* Rb4HCl3 (space group P4/mmm, tetragonal): DFT-PBEsol lattice constant a 4.573 Å, lattice constant c 12.84 Å, density 2.778 g/cm³, mean distance to the nearest neighbour 3.157 Å, shortest distance between two atoms 3.088 Å
* BaTeO4 (space group I41/a): revPBE (remark: doubtful) hole mass (harmonic mean over directions) 3.229 m_e
* HfTiO4 (space group C2/m), (100) surface, 5.0 Å film: RPBE electron affinity 2.84 eV
* γ-MoC, molybdenum-site manganese (Mn_Mo), sublattice concentration 1/18: DFT-PBEsol density of states within about 0.4 eV of the Fermi level 0.218 states/eV per atom
* PbCdSSe (space group R3m, rhombohedral): DFT (LDA) lowest optical phonon at the zone centre (negative if imaginary) 64.24 cm⁻¹
* Zr2CN (space group R-3m, rhombohedral), zirconium-site tantalum (Ta_Zr), sublattice concentration 1/14: DFT-PBE density of states within about 0.4 eV of the Fermi level 0.253 states/eV per atom
* ThCr2Si2-type CeNi2As2, (100) slab, 8.0 Å thick film: DFT-PBEsol spin polarisation near the Fermi level 49.93 %, largest spin moment on one atom 0.577 μB
* 6R-CaSi2 (space group R-3m), Al substituting for Si (site 2 of 2), 1 in 16: rVV10 density of states within about 0.4 eV of the Fermi level 0.205 states/eV per atom